Simulation summary

formula  case  method  remark  result
e + Rh(CO)₂(NO) → CO + Rh(CO)(NO)+ + 2e (dissociative ionization, gas phase)  -  r2SCAN-D4//ωB97X-D3(BJ)  not checked against measurements; the double hybrid and the other functionals disagree  thermochemical threshold energy at 0 K 9.86 eV
amorphous In-Ga oxide (In:Ga = 1:5)  Ga atom (bonded to 4 O; 3.02 Å from the defect) at interstitial H (charge -1; as a hydroxyl; nearest metals Ga at 2.4 Å, Ga at 2.4 Å, In at 2.5 Å, In at 2.6 Å and Ga at 3.0 Å)  r²SCAN  not checked against measurements; a learned potential made the glass; metals trap two of the electrons, and in HSE06 such forms are almost never as stable as charge +1; without the cell's charged background, about 0.2 eV higher per unit of positive charge; with the core hole its sign may differ  initial-state Ga 1s binding-energy shift (relative to its element's mean in the defect-free film) -0.14 eV; initial-state Ga 1s binding-energy shift (relative to the same atom without the defect) -0.34 eV